Simulation summary

r2SCAN meta-GGA predicts that HfO2 + 6.25 at.% Sn (cation basis), orthorhombic Pbca, antipolar (+2% biaxial strain relative to the polar phase's (111) plane, lowest-energy orientation for this phase, one Hf30Sn2O64 SQS cell) (remark: not checked against measurements) has a short lattice constant of the pseudocubic cell of 5.059 Å, an intermediate pseudocubic lattice constant of 5.102 Å and a length of the longest pseudocubic cell edge of 5.279 Å.